compound & symmetry & case & theory & remark & result \\
\hline
CuCl (110) & - & reaction Cu(PMe3)* + Cl* → Cu vacancy + CuCl(PMe3)(g) at a top Cu atom (originally bonded to 3 Cl), 1.60 nm² cell & ωB97M-V//r²SCAN+rVV10 & not checked against measurements; the whole slab distorted, so it may not be the real surface & desorption energy of the etch product 1.96 eV \\
Si on Hf's site near the interface of monoclinic HfO2(001) on amorphous SiO2 & - & 0.4 Å into the monoclinic HfO2 from interface 2, at a site bonded to 7 O & HSE06 & one site in one model; includes a wider rearrangement of the stack; this method missed its lab check & effective correlation energy U (charge 0) 4.49 eV \\
heavily carbon-doped BP (F-43m, 2.7×10²¹ dopant atoms/cm³ on 6.25% of the phosphorus sites) & - & periodic array of neutral dopants, at the undoped r2SCAN lattice, no spin-orbit coupling & TASK on r²SCAN geometries & not checked against measurements & Fermi level below the valence band edge (undoped host with as many holes in jellium) 0.622 eV \\
fluorinated monoclinic HfO2(001), with 7.6 bridging F per nm², then modified (added HF: 0.9 per nm²) & - & recoil ejection of HfF from the surface, kick along the outward normal to the group HfF as a whole, which has 4 Hf-O and 2 Hf-F bonds to the surface and whose Hf lies 1.74 Å below the highest atom, 1.06 nm² cell at 0 K & r²SCAN+rVV10 on r²SCAN geometries & not checked against measurements & frozen-atom removal energy (to take neutral HfF far away with every atom frozen) 21.14 eV \\
HfZrO4 & Pc & Al on Hf's site next to N on O's site, polar orthorhombic phase, Hf and Zr in alternate (001) planes, charge +1, spin 1/2, on the O site with 2 Hf and 1 Zr at a mean 2.11 Å, about C1 symmetry, nucleus: O with 2 Zr at 2.03 to 2.15 Å and 1 Hf at 2.09 Å, 2.61 Å from the atom with the most spin & r²SCAN on HSE06 geometries & - & quadrupole coupling eQVzz/h of ¹⁷O 1.52 MHz; net spin on the atom (in its Voronoi cell) 0.032 electrons \\
protonolysis reaction HfH$_2$(CH$_3$O)$_2$(g) + H$_2$(g) → HfH$_3$(CH$_3$O)(g) + CH$_3$OH(g) & - & - & transition-state theory with Eckart tunneling on PBE0-D3(BJ)//ωB97X-D3(BJ) & the same calculation in ωB97M-V missed its lab check on rates; in ωB97M-V at 300 °C it's limited by the products' separation, so only an upper bound & log10 of the rate constant in cm³ molecule⁻¹ s⁻¹ (100 °C, high-pressure limit) -35.1; log10 of the rate constant in cm³ molecule⁻¹ s⁻¹ (200 °C, high-pressure limit) -29.3; log10 of the rate constant in cm³ molecule⁻¹ s⁻¹ (300 °C, high-pressure limit) -25.6; log10 of the rate constant in cm³ molecule⁻¹ s⁻¹ (400 °C, high-pressure limit) -23.1 \\
theta-alumina & - & F–Ga complex (F$_{\mathrm{O}}$–Ga$_{\mathrm{Al}}$), in its lowest form at each charge & HSE06 & not checked against measurements & lowest principal value of the elastic dipole (positive if it expands the crystal) (charge -1, Fermi level at the valence band top) 6.5 eV; middle principal value of the elastic dipole (positive if it expands the crystal) (charge -1, Fermi level at the valence band top) 9.2 eV; highest principal value of the elastic dipole (positive if it expands the crystal) (charge -1, Fermi level at the valence band top) 12.5 eV \\
the first transition state in the aqueous cleavage of the B-O bond of B(OH)F-OSi(OH)3 (a cluster model of borosilicate glass) by H3PO4 with H3O⁺ & - & 3 further explicit waters, etchant at 1 mol/L, its parts already together, associative path; at this point: B-O forms & B3LYP-D4/C-PCM & - & B-O distance (bond to the leaving group) 1.375 Å; magnitude of the imaginary frequency 156 cm-1; B-O distance (forming bond) 2.059 Å; angle between the forming bond and the bond to the leaving group 101 degrees \\
reactant complex of the gas-phase abstraction Cu(P(CH3)3)Cp + Cl → Cu(P(CH2)(CH3)2)Cp + HCl & - & doublet & r²SCAN-D4//ωB97X-D3(BJ) & not checked against measurements & enthalpy at 298 K relative to the separated reactants -248.3 kJ/mol \\
short-circuited Al/PbZr$_{0.5}$Ti$_{0.5}$O$_3$/Al heterostructure (tetragonal P4mm film, all layers (001)-oriented) & - & 16 cation planes thick, ending in (Zr,Ti)O2 below and PbO above, ordered alloy, fcc Al strained to fit the film, abrupt single-domain model & LDA on r²SCAN+rVV10 geometries & not checked against measurements; an electrode reconstructed; carriers spilled into the film in r2SCAN+rVV10, so barriers and fields reflect a pinned band edge, not the interface & difference between the polarities in the two interfaces' mean electron barrier (polarized up minus down) -0.47 eV \\
substitutional P at the Si site near the interface between SiO$_2$ and the polar faces of 4H-SiC & - & 2.3 Å into the amorphous SiO2 from interface 2, the C face, (000-1), of 4H-SiC against SiO2, at a site bonded to 1 C + 3 O & HSE06 & one site in one model; this method missed its lab check & isotropic C-13 hyperfine coupling of the atom with the most spin (charge state 0) 106.3 MHz \\
alpha-gallium nitride & - & substitutional Au on the Ga site, charge +1, spin 3/2, about C3v symmetry, nucleus: Ga with 4 N at 1.94 to 1.95 Å, 5.52 Å from the atom with the most spin, mean of 3 alike & r²SCAN on HSE06 geometries & the isotropic part lacks core polarization; in a test radical the isotropic part was over 25% off the all-electron value & isotropic ⁶⁹Ga hyperfine coupling a -3.28 MHz; axial ⁶⁹Ga hyperfine coupling b (A∥ = a + 2b) 0.16 MHz \\
reaction Ru(CH2CHCH2)2(cod)* → Ru(CH2CHCH2)2* + cod* on Ru(0001) precovered with 10.1 H per nm² & - & 1.59 nm² cell, cod: 1,5-cyclooctadiene & harmonic transition-state theory on r²SCAN+rVV10//rev-vdW-DF2 & the same calculation in rev-vdW-DF2 missed its lab check on clean surfaces' barriers; the search may have missed a lower arrangement of the layer; DFT didn't follow the whole path; may be too fast, as any rise to the separated fragments isn't counted & log10 of the forward rate constant in s⁻¹ (200 °C) -2.0; log10 of the forward rate constant in s⁻¹ (300 °C) 0.8; log10 of the forward rate constant in s⁻¹ (400 °C) 2.8; log10 of the reaction probability per collision from the gas (300 °C, if the layer doesn't block it) -2.1 \\
amorphous indium-gallium oxide (1:5 In:Ga) & - & O atom (neighbours Ga at 1.84 Å (which has 4 O), Ga at 1.96 Å (5 O), In at 2.12 Å (5 O)), defect-free, quenched sample 7 & r2SCAN & not checked against measurements; a learned potential made the glass & initial-state O 1s binding-energy shift (relative to its element's mean in the defect-free film) -0.16 eV \\
W & Im-3m & adsorbed atomic F on the (110) surface, unreconstructed, with the step along [1-11], on the vicinal (5 4 -1) surface with terraces 11.6 Å wide, one F per 8.2 Å of step & PBEsol & the same calculation in r2SCAN+rVV10 missed its lab check & binding energy to the step (from its best terrace site to its best step site, positive if it gathers at steps) 0.88 eV; change in the step energy per length (on moving the F from the terrace to the step) -107 meV/Å; log10 of the ratio of its best step site's occupancy to its best terrace site's (dilute Boltzmann estimate at 25 °C) 14.9; log10 of the ratio of its best step site's occupancy to its best terrace site's (dilute Boltzmann estimate at 200 °C) 9.4; log10 of the ratio of its best step site's occupancy to its best terrace site's (dilute Boltzmann estimate at 400 °C) 6.6 \\
amorphous In-Ga-Zn oxide (In:Ga:Zn = 1:3:6) & - & O atom (neighbours Ga at 1.85 Å (which has 4 O), Ga at 1.86 Å (4 O), Zn at 1.95 Å (4 O); 3.64 Å from the defect) at an O vacancy holding two H (charge 0; as two H on metals; the missing O was bonded to 1 Ga and 3 Zn; nearest metals Ga at 1.6 Å, Zn at 2.1 Å, Zn at 2.2 Å, Zn at 2.7 Å and Zn at 3.4 Å) & r2SCAN & not checked against measurements; a learned potential made the glass; with the core hole its sign may differ & initial-state O 1s binding-energy shift (relative to its element's mean in the defect-free film) 0.14 eV; initial-state O 1s binding-energy shift (relative to the same atom without the defect) -0.33 eV \\
Si–N bond cleavage in Si(CH$_3$)(NH$_2$)$_2$-NHSiH$_3$ (a cluster model of SiCN) by H$_2$PO$_4$⁻ in aqueous solution & - & 3 further explicit waters, etchant at 1 mol/L, associative path & ωB97M-V/SMD//B3LYP-D4 & this method missed its lab check & electronic energy of the product complex relative to the separated reactants -127.2 kJ/mol \\
formation of MoH(CH$_2$CHCHCH$_2$)$_2$I from Mo(CH$_2$CHCHCH$_2$)$_2$ and HI by gas-phase oxidative addition & - & - & ωB97X-D3(BJ) & - & activation entropy at 298 K and 1 bar (from separated reactants, triplet path) -128.3 J/(mol K); zero-point contribution to the activation enthalpy (from separated reactants, triplet path) 3.0 kJ/mol \\
InAlP2 & P-4m2 & interstitial K & DD-RSH-CAM & this charge state isn't settled & distance from the K atom to its nearest neighbour, P (charge -1) 2.84 Å \\
CuAu-I ordered In$_{0.5}$Ga$_{0.5}$As & - & C–C complex (C$_{\mathrm{As}}$–C$_{\mathrm{As}}$), an ordered alloy, in its lowest form at each charge & HSE06 & the pair may not be bound; not checked against measurements & transition level above the valence band top at a hydrostatic volume change of -1.5% (+2/-2) 0.396 eV; transition level above the valence band top at -2% biaxial strain in the (001) plane (+2/-2) 0.292 eV; transition level above the valence band top at -1% strain under uniaxial stress along [100] of the tetragonal cell in the most favourable orientation (+2/-2) 0.394 eV; transition level above the valence band top at +1% strain under uniaxial stress along [100] of the tetragonal cell in the most favourable orientation (+2/-2) 0.490 eV \\
hexagonal boron nitride & - & N–O complex (N$_{\mathrm{B}}$–O$_{\mathrm{N}}$), at the measured lattice, charge +1, Cs symmetry, atom: the defect's N, with 2 N as neighbours & r2SCAN & - & on-site force constant (stiffest axis, with all other atoms held) 49.2 eV/Å²; on-site force constant (middle axis, with all other atoms held) 41.6 eV/Å²; on-site force constant (softest axis, with all other atoms held) 14.3 eV/Å² \\
hydrogenated amorphous silicon carbonitride (SiCN:H) with 21% H (modelled as Si46N32C26H28) & - & reaction Si-H + HBr → Si-Br + H2 of one molecule with one Si-H bond, at one 1.49 Å bond picked as typical, with the attacked Si bonded to 1 H, 1 N and 2 C, and the leaving H to 1 Si, at the transition state & r²SCAN+rVV10 & the glass is a bond-switching model & Bader charge of the attacked Si 2.78 e; Bader charge of the leaving H -0.44 e; Bader charge of the molecule's Br -0.50 e; Bader charge of the transferred H 0.20 e \\
P-4m2 phase of GaAlAs$_2$ with cadmium substituted for 6.25% of its gallium atoms (6.8×10²⁰ dopants per cm³) & - & ordered alloy, periodic array of neutral dopants, at the undoped r2SCAN lattice, no spin-orbit coupling & HSE06 on r²SCAN geometries & not checked against measurements & Fermi level below the valence band edge (undoped host with as many holes in jellium) 0.200 eV \\
protonolysis reaction GaH$_2$F(g) + H$_2$(g) → GaH$_3$(g) + HF(g) & - & - & ωB97M-V//ωB97X-D3(BJ) & - & reaction enthalpy at 298 K 89.5 kJ/mol; Gibbs energy of reaction at 100 °C and 1 bar 86.4 kJ/mol; Gibbs energy of reaction at 200 °C and 1 bar 85.9 kJ/mol; Gibbs energy of reaction at 300 °C and 1 bar 85.4 kJ/mol; Gibbs energy of reaction at 400 °C and 1 bar 85.1 kJ/mol \\
the aqueous conversion of [Y(C3H2O4)(OH)(H2O)4] (pentagonal bipyramidal, singlet, ligand bound by 2 carboxyl O) to [Y(C3H2O4)(OH)(H2O)5] (dodecahedral, singlet, ligand bound by 2 carboxyl O) & - & balanced by liquid water; ligand, in any protonation state: malonate & r²SCAN-D4/SMD//B3LYP-D4 with no outer waters & not checked against measurements & standard Gibbs energy change at 25 °C 10.0 kJ/mol \\
cubic yttrium oxide & Ia-3, No. 206 & N–H complex (N$_{\mathrm{O}}$–H$_{\mathrm{i}}$), charge -1, spin 1/2, about C1 symmetry, nucleus: O with 4 Y at 2.22 to 2.29 Å, 2.25 Å from the atom with the most spin & HSE06 & this charge is never the stable one & isotropic ¹⁷O hyperfine coupling a -13.9 MHz; axial ¹⁷O hyperfine coupling b (A∥ = a + 2b) -3.34 MHz; quadrupole coupling eQVzz/h of ¹⁷O -0.96 MHz; field-gradient asymmetry η 0.87; net spin on the atom (in its Voronoi cell) 0.061 electrons; net s spin on the atom (in its PAW sphere) 0.002 electrons \\
MnCl2(10-14) & - & reaction Mn(OiPr)2* → Mn vacancy + Mn(OiPr)2(g) at a top Mn atom (originally bonded to 5 Cl), 1.58 nm² cell & RPBE//r²SCAN+rVV10 & not checked against measurements & desorption energy of the etch product 0.64 eV \\
zinc blende Al0.67Sc0.33N with Mg on 4.17% of the cation sites and Si on 4.17% of the cation sites & - & stress-free, one quasi-random Al28Sc16Si2Mg2N48 cell & HSE06 on r²SCAN+rVV10 geometries & not checked against measurements & energy relative to the wurtzite phase 99.7 meV per formula unit \\
the gas-phase ligand exchange Pt(CH3)Cl(CO)2 + Al(CH3)3 → Pt(CH3)2(CO)2 + Al(CH3)2Cl & - & - & r²SCAN-D4//ωB97X-D3(BJ) & not checked against measurements & reaction enthalpy at 298 K -73.0 kJ/mol \\
BaTiO$_3$–BaZrO$_3$ perovskite superlattice with (111) orientation & - & 3 and 1 cation planes in turn, stress-free, space group Cm, pseudocubic axes a ≤ b ≤ c & LDA & not checked against measurements; functionals give different space groups & lattice constant a 3.990 Å; lattice constant b 3.990 Å; lattice constant c 3.996 Å; volume per formula unit 63.61 Å³; mean bond angle at the anions that join octahedra 177.1 degrees; largest deviation of a cell angle from 90° 0.1 degrees \\
clean TaC(100) & - & etch step NF3(g) → F (on 1 Ta) + NF2 (on 1 Ta) (NF3 breaking its N-F bond), 1.29 nm² cell & rev-vdW-DF2//r²SCAN+rVV10 & not checked against measurements & adsorption energy before reaction (negative if bound) -0.37 eV; reaction energy (from the separated reactants to the product) -4.09 eV \\
amorphous indium-gallium oxide (3:1 In:Ga) & - & O atom (bonded to 3 In and 1 Ga; 2.62 Å from the defect) at interstitial H (charge +1; as a hydroxyl; nearest metals Ga at 2.5 Å, In at 2.6 Å, In at 2.9 Å, In at 3.0 Å and In at 3.1 Å) & r2SCAN & not checked against measurements; a learned potential made the glass; without the cell's charged background, about 0.2 eV higher per unit of positive charge; with the core hole its sign may differ & initial-state O 1s binding-energy shift (relative to its element's mean in the defect-free film) -0.01 eV; initial-state O 1s binding-energy shift (relative to the same atom without the defect) 0.03 eV \\